{"formula": "Fe2Co3Ge", "sg": "P-3m1", "case": "-2% uniaxial strain along [0001]", "xc": "HSE", "net magnetic moment μ [μB/atom]": 1.83}
{"formula": "trigonal Nb₄Ti₃Mo₂", "sg": "P-3m1", "xc": "r2SCAN+SOC", "mean density of states in a window of roughly ±0.2 eV centred on EF [states/eV per atom]": 1.333}
{"formula": "rhombohedral MgSn₃S₂Se₂", "sg": "R3m", "xc": "MACE-MPA-0 (machine-learned potential)", "elastic stiffness constant C44 [GPa]": 27.25, "Voigt-Reuss-Hill Poisson ratio ν_VRH": 0.323, "polycrystalline P-wave velocity [km/s]": 3.858, "transverse sound velocity vt of the polycrystalline aggregate [km/s]": 1.974, "ΘD (elastic) [K]": 225.7}
{"formula": "tetragonal ScAlGa", "sg": "I4/mmm", "xc": "r²SCAN", "c-axis resistivity scaling figure of merit (ρ0λ) [10⁻¹⁶ Ω m²]": 15.17}
{"formula": "tetragonal V₄CrFe", "sg": "P4/mmm", "case": "under biaxial strain of -1% in the (001) plane", "xc": "DFT-LDA", "atomic volume [A^3/atom]": 11.5}
{"formula": "cubic Y₂Sc₆O", "sg": "Fm-3m", "xc": "HSE", "mean density of states in a window of roughly ±0.2 eV centred on EF [states/eV per atom]": 1.217}
{"formula": "In3NAsSb", "sg": "P3m1", "case": "-1% uniaxial strain along [1-100]", "xc": "GGA-PBEsol", "remark": "doubtful", "electron-phonon coupling constant λ": 0.435, "electron mean free path λ (300 K) [nm]": 5.726}
{"formula": "monoclinic ordered Cs₁.₅Rb₀.₅AgBi", "sg": "Pm", "xc": "r²SCAN", "electron effective mass m* [mₑ]": 0.21}
{"formula": "trigonal ordered TaReS₃.₅Se₀.₅", "sg": "P3m1", "xc": "r2SCAN+D3(BJ)", "net magnetic moment μ [μB/atom]": 0.20}
{"formula": "monoclinic ordered Ga₀.₅Al₀.₅BP₂", "sg": "Cm", "xc": "PET-MAD-S 1.6 (machine-learned potential)", "bulk elastic modulus [GPa]": 109}
{"formula": "monoclinic Ag₂ZnSiO₄", "sg": "Pc", "case": "+0.5% strain applied along the [001] axis", "xc": "HSE", "wavenumber of the lowest-lying optical phonon at the Brillouin zone centre (negative if imaginary) [cm^-1]": 45.89}
{"formula": "cubic Ti₆Ga₂C", "sg": "Fm-3m", "xc": "MACE-MPA-0 (machine-learned potential)", "wavenumber of the lowest-lying optical phonon at the Brillouin zone centre (negative if imaginary) [cm^-1]": 98.82}
{"formula": "tetragonal Ta₂MoGa", "sg": "P4/mmm", "xc": "optB88-vdW", "atomic volume [A^3/atom]": 16.8}
{"formula": "Cu2ZnSnO4", "sg": "C2/m", "xc": "HSE", "calculated minimum direct band gap [eV]": 2.049}
{"formula": "Ra2LaSbO6", "sg": "R-3", "xc": "SOGGA", "atomic volume [A^3/atom]": 16.3}
{"formula": "monoclinic ordered Ga₀.₅Al₀.₅As₀.₇₅Sb₀.₂₅", "sg": "C2", "case": "-3% biaxial (001) strain at constant perpendicular cell length", "xc": "GFN1-xTB (tight binding)", "wavenumber of the lowest-lying optical phonon at the Brillouin zone centre (negative if imaginary) [cm^-1]": 26.20}